Within DFT-r2SCAN, the (1 1 0) surface of tetragonal YCr₄Al₈ intermetallic [I4/mmm, no. 139] (outermost layer 2 Cr, subsurface 2 Al) is found to have a work function of 4.08 eV.
The (100) surface of fluorite-type PtAl2 [Fm-3m] (ending in 2 Al over Pt) was studied in DFT-r2SCAN, where its work function equals 3.77 eV.
The (1 0 1) surface of tetragonal Pd₅AgP (palladium silver phosphide) [P4/mmm, no. 123] (outermost layer Pd, subsurface Pd and AgP) was studied in DFT-r2SCAN, where its work function equals 4.54 eV.
a (1 0 0)-oriented CsCl-type YIn surface (outermost layer Y, subsurface In) was studied in DFT-r2SCAN, where its work function equals 3.36 eV.
The (0 0 1) surface of orthorhombic FeCoB₂ (iron cobalt boride) [Amm2, no. 38] (outermost layer Fe, subsurface B) was studied in DFT-r2SCAN, where its work function equals 4.36 eV.
The (1 0 1) surface of tetragonal SrPd₂Al₉ intermetallic [I4₁/amd, no. 141] (outermost layer Sr, subsurface 2 Al) was studied in DFT-r2SCAN, where its work function equals 3.38 eV.
a (1 1 1)-oriented L21 ScNi₂Ga surface (outermost layer half a layer of Sc, subsurface Ni) was studied in DFT-r2SCAN, where its work function equals 2.89 eV.
Within DFT-r2SCAN, the (001) surface of YRu2P2 [I4/mmm] (ending in P over 2 Ru) is found to have a work function of 4.95 eV.
Within DFT-r2SCAN, the (101̄1) surface of hexagonal CaNi₂Si (calcium nickel silicide) [P6₃/mmc, no. 194] (outermost layer Si, subsurface Ni) is found to have a work function of 4.16 eV.
The (110) surface of L12 MgAg3 [Pm-3m] (ending in half a plane of Ag over MgAg) was studied in DFT-r2SCAN, where its work function equals 4.08 eV.
Within DFT-r2SCAN, the (1 1 0) surface of tetragonal Ta₅Ge₃ (tantalum germanide) [I4/mcm, no. 140] (outermost layer 2 Ge, subsurface 2 Ta) is found to have a work function of 4.87 eV.
Within DFT-r2SCAN, the (0001) surface of hexagonal Li₄Ba intermetallic [P6₃/mmc, no. 194] (outermost layer 3 Li, subsurface Li) is found to have a work function of 2.90 eV.
Within DFT-r2SCAN, the (2 0 1) surface of orthorhombic Y₃HfAs₄ (yttrium hafnium arsenide) [Cmmm, no. 65] (outermost layer Y₃HfAs₄, subsurface Y₃HfAs₄) is found to have a work function of 3.51 eV.
Within DFT-r2SCAN, the (101̄1) surface of hexagonal BaPd₅ intermetallic [P6/mmm, no. 191] (outermost layer BaPd₂, subsurface Pd) is found to have a work function of 3.34 eV.
Within DFT-r2SCAN, a (101̄4)-oriented rhombohedral ordered Zr₀.₅Ti₀.₅N surface [R3̄m, no. 166] (outermost layer ZrTiN₂, subsurface ZrTiN₂) is found to have a work function of 2.36 eV.
Within DFT-r2SCAN, the (10-11) surface of MgNi6Si6 [P6/mmm] (ending in half a plane of Mg over Si) is found to have a work function of 4.50 eV.
Within DFT-r2SCAN, the (0 0 1) surface of tetragonal Pt₅SnSi (platinum tin silicide) [P4/mmm, no. 123] (outermost layer half a layer of PtSn, subsurface 2 Pt) is found to have a work function of 4.50 eV.
The (1 0 1) surface of tetragonal MgZr₃N₄ (magnesium zirconium nitride) [I4/mmm, no. 139] (outermost layer ZrN, subsurface MgN) was studied in DFT-r2SCAN, where its work function equals 2.17 eV.
The (0 0 1) surface of orthorhombic CaPdSn₂ intermetallic [Cmcm, no. 63] (outermost layer Sn, subsurface CaPd) was studied in DFT-r2SCAN, where its work function equals 4.25 eV.
a (0 0 1)-oriented orthorhombic molybdenum nickel boride surface (outermost layer half a layer of Mo, subsurface NiB₂) was studied in DFT-r2SCAN, where its work function equals 3.57 eV.
The (1 0 0) surface of cubic Au₄Al intermetallic [P2₁3, no. 198] (outermost layer Au, subsurface Au, Au and Al) was studied in DFT-r2SCAN, where its work function equals 4.96 eV.
The (0 0 1) surface of tetragonal MgAl₂ intermetallic [I4₁/amd, no. 141] (outermost layer MgAl, subsurface 2 Al) was studied in DFT-r2SCAN, where its work function equals 3.86 eV.
Within DFT-r2SCAN, the (2 1 1) surface of cubic Mg₁₃Al₁₄ intermetallic [Im3̄m, no. 229] (outermost layer MgAl (out of MgAl₃), subsurface Al, Mg₂Al₂, 2 Al (out of MgAl₃) and 2 Mg) is found to have a work function of 3.82 eV.
a (1 1 0)-oriented clathrate-II CsNa₂Si₁₇ surface (outermost layer 2 Si, subsurface 3 Si) was studied in DFT-r2SCAN, where its work function equals 4.30 eV.
The (1 0 0) surface of cubic thorium monotelluride (ThTe) [Pm3̄m, no. 221] (outermost layer half a layer of Te, subsurface Th) was studied in r2SCAN+rVV10, where its work function equals 4.44 eV.
Within DFT-r2SCAN, the (0001) surface of rhombohedral scandium trialuminide (ScAl₃) [R3̄m, no. 166] (outermost layer ScAl₃, subsurface ScAl₃) is found to have a work function of 4.37 eV.
a (1 0 0)-oriented monoclinic Ag₃SnSe₂S₂ surface [C2, no. 5] (outermost layer half a layer of Ag, subsurface Se) was studied in r2SCAN+rVV10, where its work function equals 5.94 eV.
The (1 1 2) surface of tetragonal Ba₅In₂Bi intermetallic [I4/mcm, no. 140] (outermost layer Ba, subsurface 2 Ba) was studied in DFT-r2SCAN, where its work function equals 2.27 eV.
Within DFT-r2SCAN, the (001) surface of PrMn2Si2 [I4/mmm] (ending in half a plane of Pr over Si) is found to have a work function of 2.41 eV.
The (0 0 1) surface of orthorhombic Sc₃Ni₂Si₄ (scandium nickel silicide) [Pnma, no. 62] (outermost layer Sc, subsurface Si and Si) was studied in DFT-r2SCAN, where its work function equals 4.21 eV.
Within DFT-r2SCAN, the (101̄0) surface of hexagonal ZrFe₆P₄ (zirconium iron phosphide) [P6̄m2, no. 187] (outermost layer half a layer of Fe, subsurface 2 P) is found to have a work function of 4.01 eV.
a (2 1 0)-oriented cubic Zr₄C₃N surface [Pm3̄m, no. 221] (outermost layer Zr₂CN, subsurface Zr₂C₂) was studied in DFT-r2SCAN, where its work function equals 2.82 eV.